{"formula": "ScAl₇N₈", "sg": "#8", "case": "Ir_Al, alloy with ordered site occupancy, 2a crystallographic site with 4 adjacent nitrogen atoms, 1.91 Å away on average", "xc": "HSE06", "nearest-neighbour distance d_NN of Ir (neighbour: N), charge +2 [Å]": 1.88, "displacement of Ir from the lattice site in charge state +2 [Å]": 0.37, "nearest-neighbour distance d_NN of Ir (neighbour: N), charge +1 [Å]": 1.96, "displacement of Ir from the lattice site in charge state +1 [Å]": 0.37, "nearest-neighbour distance d_NN of Ir (neighbour: N), charge 0 [Å]": 2.00, "displacement of Ir from the lattice site in charge state 0 [Å]": 0.43}